With ωB97X-D3(BJ), we obtain for gaseous SnCl2(NCMe) (name: (acetonitrile)dichlorotin) a center-to-ligand Sn-Cl separation of 2.392 Å, a r(Sn-N) of 2.607 Å, a ∠Cl–Sn–Cl of 95 degrees and an angle Cl-Sn-N of 88 degrees.

With ωB97X-D3(BJ), we obtain for an intermediate of the gas-phase ligand exchange SnCl2 + AlH3 → SnHCl + AlH2Cl (singlet, with both the old and the new bonds) a Sn–Cl distance (bond broken in the reaction) of 2.60 Å, a Sn-Cl MBO (bond broken on reaction) of 0.50, an Al–H distance (bond broken in the reaction) of 1.74 Å, an Al-H MBO (bond broken on reaction) of 0.47, a Sn–H distance (bond formed in the reaction) of 1.97 Å and a bond order (Mayer) of the Sn–H bond formed on going from reactants to products of 0.46.

Calculations on gaseous SnClBr⁻ (doublet, anion of: bromochlorotin) with ωB97X-D3(BJ) yield a r(Sn-Cl) of 2.476 Å, a r(Sn-Br) of 2.629 Å and an angle Br-Sn-Cl of 97 degrees.

With ωB97X-D3(BJ), we obtain for the gas-phase insertion SnCl4 + SiH2 → Sn(SiH2Cl)Cl3 a separation in the product of the tin and chlorine atoms whose bond was cleaved of 3.67 Å, a Mayer bond order between the formerly bonded Sn and Cl atoms in the product of 0.03, a Sn–Si internuclear separation for the product's new bond of 2.53 Å, a Mayer's bond order for the new tin-silicon bond in the reaction product of 0.86, a Si–Cl internuclear separation for the product's new bond of 2.04 Å and a Mayer's bond order for the new silicon-chlorine bond in the reaction product of 1.18.